Calculated properties

With r2SCAN, we obtain for Mg5CdO6 (space group C2/m) a Cd 4d electron count per atom (filled states) of 9.9, a band center ε_4d − E_VBM of occupied Cd states of -6.67 eV, an O 2p electron count per atom (filled states) of 5.5 and a band center ε_2p − E_VBM of occupied O states of -2.23 eV.

Calculations on hexagonal Ba2Ag6Ga3 (space group P-62m) with r2SCAN yield a partial DOS of Ba 5d states at E_F per eV and Ba atom of 0.86, a partial DOS of Ag 4d states at E_F per eV and Ag atom of 0.069, a partial DOS of Ga 4s states at E_F per eV and Ga atom of 0.052 and a partial DOS of Ga 4p states at E_F per eV and Ga atom of 1.23.